Simulation summary

| Crystal | Space group | Method | Remark | Formation energy [eV/atom] |
|---|---|---|---|---|
| CoIr3Ge4 | Pm | PBEsol | - | -0.3 |
| ordered Hg0.2Zn0.8S0.2Te0.8 | No. 160 | r²SCAN+D3(BJ) | - | -0.5 |
| InGa2AlAs4 | R3m | LDA | - | -0.3 |
| Ga4PN2Sb | No. 6 | LDA | - | -0.3 |
| SrScSb | No. 129 | PET-OMAD-S (machine-learned potential) | - | -0.8 |
| BiSbIn2O6 | No. 146 | LDA | doubtful: it includes the strain energy of another functional's geometry | -1.7 |
| ordered Sn0.6Ge0.4S2 | No. 164 | SOGGA | doubtful: it includes the strain energy of another functional's geometry | -0.3 |
| HfWCu | No. 129 | HSE06 | - | -0.1 |
| ordered K0.5Na2.5H2F | No. 65 | HSE06 | doubtful: it includes the strain energy of another functional's geometry | -1.1 |
| CaBi2ZrO6 | R-3 | r2SCAN | - | -2.4 |
| ZrNbS3Te | No. 156 | rVV10 | - | -1.1 |
| ordered Cd0.5Hg0.5S0.75Se0.25 | No. 38 | LAK | doubtful: it includes the strain energy of another functional's geometry | -0.5 |
| ZrNb3N4 | No. 221 | RPA@r²SCAN | - | -1.2 |
| YHfN2 | No. 166 | RPA@r²SCAN | - | -1.9 |
| BaSrZrNbO6 | No. 216 | SCAN | - | -3.3 |
| PdCuZn | I4mm | r2SCAN | - | -0.3 |